Calculated properties

formula & space group & case & functional & remark & ΔE$_{sub}$ [eV] \\
\hline
hexagonal intermetallic BaIrGa$_{2}$ & No. 194 & Ga-site Zn, 1 in 16 & SevenNet-0 (machine-learned potential) & - & 0.38 \\
alpha-SrSiO$_{3}$ & - & Si-site Au (site 2 of 2), 1 in 6 & MS0 & doubtful: it includes the strain energy of another functional's geometry & 11.04 \\
orthorhombic barium silver antimonide BaAg$_{2}$Sb$_{2}$ & No. 67 & Ba-site La, 1 in 6 & rMS-RPBEl & doubtful: it includes the strain energy of another functional's geometry & 0.08 \\
Sc3Pd2In4 & P3 & Hf substituting for Sc, 1 in 9 & rMS-RPBEl & doubtful: it includes the strain energy of another functional's geometry & 0.84 \\
orthorhombic MgAg$_{2}$GeS$_{4}$ & No. 31 & Ge-site Sn, 1 in 4 & OFR2 & doubtful: it includes the strain energy of another functional's geometry & -0.05 \\
trigonal CdZn$_{3}$S$_{3}$Te & No. 156 & Cd-site In (next to 1 S and 3 Te), 1 in 6 & r2SCAN+SOC & doubtful: it includes the strain energy of another functional's geometry & 0.99 \\
hafnium titanium telluride Hf$_{3}$TiTe$_{8}$ & - & Te-site Bi (next to 3 Hf) in a sheet, 1 in 24 & HSE06 & doubtful: it includes the strain energy of another functional's geometry & 1.88 \\
ZrIrAs & P31m & Si substituting for As (next to 3 Ir and 6 Zr), 1 in 9 & MS-B86bl & doubtful: it includes the strain energy of another functional's geometry & -0.58 \\
orthorhombic scandium gallium silicide Sc$_{4}$Ga$_{3}$Si & No. 25 & Si-site Ge, 1 in 4 & PET-OMat-S (machine-learned potential) & - & -0.12 \\
tetragonal strontium copper silicide SrCuSi$_{3}$ & No. 107 & Si-site In (5-fold site), 1 in 27 & optB88-vdW & doubtful: it includes the strain energy of another functional's geometry & 0.29 \\
orthorhombic strontium hafnium sulfide Sr$_{2}$HfS$_{4}$ & No. 55 & S-site F (next to 2 Hf), 1 in 16 & r²SCAN & - & -1.04 \\
stannite Cu$_{2}$HgSnSe$_{4}$ & No. 121 & Cu-site Ru, 1 in 8 & SevenNet-l3i5 (machine-learned potential) & - & 1.46 \\